At the MACE-MPA-0 (machine-learned potential) level, Cu2Ag4ZnO8 (space group I4/mmm) (remark: doubtful: the cell and its end members may not have kept one structure) shows a ΔE_mix vs. Fm-3m Cu6ZnO8 and Fm-3m Ag6ZnO8 of -8.006 meV per atom.